α-cristobalite SiO2(101) with 4.9 single silanols per nm², O atom (in Cl3H2HfO3Sn; bonded to H and Sn; accepting an H bond from O) of the adsorbed product of the step Sn-O-H* + HfCl4 → Sn-O-HfCl3* + HCl (earlier: SnCl4 binds at O-H and loses Cl as HCl, then H2O replaces the grafted group's Cl with OH, releasing HCl (three times)), coverage 0.61 per nm² / PBEsol ΔSCF on r²SCAN+rVV10 geometries (remark: its lab check passed, but had no case like this; the product may have lower forms) / core-level O 1s binding energy (from the vacuum level of the adsorbate-free surface, calibrated to one measured line) 538.62 eV / core-level O 1s binding-energy shift (relative to the substrate's own line) 0.68 eV
(0001)-oriented α-Al2O3 with its surface hydroxylated to 15.3 bridging OH per nm², surface O atom (bonded to H and Al, and to Al of the adsorbate; donating 2 H bonds to O; 0.2 Å above the adsorbate-free surface's top heavy atom) beside intact adsorbed AlMeCl2, adsorption density 0.73 nm⁻² / r²SCAN ΔSCF on r²SCAN+rVV10 geometries (remark: its lab check passed, but had no case like this) / core-level O 1s binding energy (from the vacuum level of the adsorbate-free surface, calibrated to one measured line) 536.65 eV / core-level O 1s binding-energy shift (relative to the substrate's own line) 2.41 eV / initial-state part of the O 1s shift (relative to the substrate's own line) 1.95 eV / final-state (screening) part of the O 1s shift (relative to the substrate's own line) 0.46 eV
amorphous HfO2 between TiN(001) electrodes with 5.2 more O per nm², O atom (bonded to 2 Hf at 1.95 to 1.96 Å with an angle of 141°; 4.5 Å into the amorphous HfO2 from the electrode's outer plane) in a stack / r²SCAN ΔSCF (remark: atoms' shifts narrowly missed their lab check; one small model of the interface; the stack has a lower, rebuilt form; the oxide's binding energies are probably too high) / core-level O 1s binding energy (from the Fermi level, calibrated to one measured line) 529.43 eV
hydroxyl-covered monoclinic HfO2(-111) with OH densities of 2.3 nm⁻² (terminal) and 2.3 nm⁻² (bridging), O atom (in C2H7HfO3; bonded to H and Hf) of the adsorbed product of the step O-Hf(OMe)3* + H2O → O-Hf(OH)(OMe)2* + MeOH (earlier: Hf(OMe)4 monomer binds at O-H and loses OMe as MeOH), adsorption density 0.76 nm⁻² / HSE06 ΔSCF on r²SCAN+rVV10 geometries (remark: its lab check passed, but had no case like this; the product may have lower forms) / core-level O 1s binding energy (from the vacuum level of the adsorbate-free surface, calibrated to one measured line) 537.00 eV / core-level O 1s binding-energy shift (relative to the substrate's own line) 1.80 eV
amorphous InGaZnO4 with 6.9 OH groups/nm², surface O atom (bonded to H and Ga, and to In of the adsorbate; donating an H bond to O; 0.2 Å below the adsorbate-free surface's top heavy atom) beside intact adsorbed InEt3, adsorption density 0.86 nm⁻² / HSE06 ΔSCF on r²SCAN+rVV10 geometries (remark: its lab check passed, but had no case like this; one small patch, and a learned potential made the glass; the surface is metastable, as it has a lower form) / core-level O 1s binding energy (from the vacuum level of the adsorbate-free surface, calibrated to one measured line) 536.56 eV / core-level O 1s binding-energy shift (relative to the substrate's own line) 2.02 eV
fluorinated wurtzite ZnO(10-10), with 11.9 F per nm², surface O atom (bonded to H and 2 Zn; 1.7 Å below the adsorbate-free surface's top heavy atom) beside reacted HCOOH (split into CHO2 (on Zn) and H (on O)), adsorption density 0.75 nm⁻² / HSE06 ΔSCF on r²SCAN+rVV10 geometries (remark: its lab check passed, but had no case like this; the surface is metastable, as it has a lower form; other products may be lower) / core-level O 1s binding energy (from the vacuum level of the adsorbate-free surface, calibrated to one measured line) 539.17 eV / core-level O 1s binding-energy shift (relative to the substrate's own line) 1.92 eV
Ir(111), with a quarter layer of O in fcc hollows (2×2), O atom (in C10H10Co2O4; bonded to C; O-C 1.18 Å; one of 2 alike) of reacted dicobalt hexacarbonyl tert-butylacetylene (split into C10H10Co2O4 (on Ir), CO (on Ir and O) and CO2 (with O from the slab, with no bond to the surface)), coverage 0.98 per nm² / r²SCAN ΔSCF on r²SCAN+rVV10 geometries (remark: its lab check passed, but had no case like this; other products may be lower) / core-level O 1s binding energy (from the Fermi level, calibrated to one measured line) 530.49 eV
bare (111) slab of bixbyite-phase In2O3, surface O atom (bonded to H and 3 In; 0.1 Å above the adsorbate-free surface's top heavy atom) beside reacted acetic acid (split into C2H3O2 (on In) and H (on O)), adsorption density 0.56 nm⁻² / PBEsol ΔSCF on r²SCAN+rVV10 geometries (remark: other products may be lower) / core-level O 1s binding energy (from the vacuum level of the adsorbate-free surface, calibrated to one measured line) 537.15 eV / core-level O 1s binding-energy shift (relative to the substrate's own line) 2.04 eV
hydroxylated monoclinic ZrO2(-111) surface (4.5 bridging OH/nm²), O atom (bonded to C, and to Zr of the surface; accepting an H bond from O) of intact adsorbed HCOOH, adsorption density 0.75 nm⁻² / HSE06 ΔSCF on r²SCAN+rVV10 geometries (remark: its lab check passed, but had no case like this; at best metastable, as a reacted form is lower; a bond of the surface opens) / core-level O 1s binding energy (from the vacuum level of the adsorbate-free surface, calibrated to one measured line) 535.72 eV / core-level O 1s binding-energy shift (relative to the substrate's own line) 1.08 eV
bare RuAl(110), O atom (in C2CoNO3; bonded to N) of reacted Co(CO)3(NO) (split into C2CoNO3 (on Al and Ru) and CO (on Ru)), coverage 1.00 per nm² / PBEsol ΔSCF on r²SCAN+rVV10 geometries (remark: its lab check passed, but had no case like this; other products may be lower) / core-level O 1s binding energy (from the Fermi level, calibrated to one measured line) 531.19 eV
H/Si(100)-(2×1) (1 ML, one H per dimer atom), O atom (in C5H3F6O2; bonded to H and C; donating an H bond to O) of reacted hexafluoroacetylacetone (enol) (turned into C5H3F6O2 (with H from the slab, on Si)), adsorption density 0.85 nm⁻² / HSE06 ΔSCF on r²SCAN+rVV10 geometries (remark: its lab check passed, but had no case like this; other products may be lower) / core-level O 1s binding energy (from the vacuum level of the adsorbate-free surface, calibrated to one measured line) 538.09 eV
gaseous trimethoxy(methyl)silane (SiMe(OMe)3), O atom (bonded to C and Si; one of 3 alike), isolated gas-phase molecule / HSE06 ΔSCF on r²SCAN+rVV10 geometries / core-level O 1s binding energy (from the vacuum level, calibrated to one measured line) 537.82 eV / core-level O 1s binding-energy shift (relative to O bonded to 2 H in gaseous H2O) -2.08 eV
clean (010) face of orthorhombic NiSi (Pnma, shortest axis b), O atom (bonded to C, and to Si of the surface) of intact adsorbed CO2, adsorption density 0.89 nm⁻² / RPBE ΔSCF on r²SCAN+rVV10 geometries (remark: its lab check passed, but had no case like this; the thin slab distorts; the surface is metastable, as it has a lower form) / core-level O 1s binding energy (from the Fermi level, calibrated to one measured line) 531.33 eV
pristine MgO(100), O atom (bonded to H and C, and to Mg of the surface; donating an H bond to O) of intact adsorbed MeOH, adsorption density 0.71 nm⁻² / PBEsol ΔSCF on r²SCAN+rVV10 geometries / core-level O 1s binding energy (from the vacuum level of the adsorbate-free surface, calibrated to one measured line) 537.50 eV / core-level O 1s binding-energy shift (relative to the substrate's own line) 3.46 eV
TiN(111)/o-Hf0.5Zr0.5O2/TiN(111) capacitor with 5.6 excess O atoms/nm², added O atom (bonded to 4 Ti at 1.91 to 2.00 Å; 2.6 Å into the electrode from the electrode's outer plane that the polarization points towards) at interstitial O (2.6 Å into the electrode from the electrode's outer plane that the polarization points towards) in a stack / LAK ΔSCF on r²SCAN geometries (remark: atoms' shifts narrowly missed their lab check; one small model of the interface; the oxide has a head-to-head domain wall) / core-level O 1s binding energy (from the Fermi level, calibrated to one measured line) 530.06 eV
pristine NiAl(110), O atom (in C5CrO5; bonded to Cr, and to 2 Al and Ni of the surface) of reacted Cr(CO)6 (split into C5CrO5 (on Al and Ni) and CO (on Ni)), adsorption density 1.08 nm⁻² / RPBE ΔSCF on r²SCAN+rVV10 geometries (remark: its lab check passed, but had no case like this; other products may be lower) / core-level O 1s binding energy (from the Fermi level, calibrated to one measured line) 530.05 eV
Mo(110), with half a layer of O in threefold hollows (2×1), O atom (bonded to C, and to 2 Mo of the surface) of intact adsorbed EtCOOH, coverage 0.89 per nm² / r²SCAN ΔSCF on r²SCAN+rVV10 geometries (remark: its lab check passed, but had no case like this) / core-level O 1s binding energy (from the Fermi level, calibrated to one measured line) 532.91 eV
pristine CoSi2(111) terminated by a complete Si–Co–Si triple layer, O atom (bonded to C; one of 3 alike) of intact adsorbed Co(CO)3(NO), adsorption density 0.91 nm⁻² / RPBE ΔSCF on r²SCAN+rVV10 geometries (remark: its lab check passed, but had no case like this; at best metastable, as a reacted form is lower) / core-level O 1s binding energy (from the Fermi level, calibrated to one measured line) 532.79 eV
Ru(0001), with a quarter layer of O in hcp hollows (2×2), O atom (bonded to H and C, and to Ru of the surface; donating an H bond to O) of intact adsorbed EtOH, coverage 0.99 per nm² / RPBE ΔSCF on r²SCAN+rVV10 geometries / core-level O 1s binding energy (from the Fermi level, calibrated to one measured line) 533.07 eV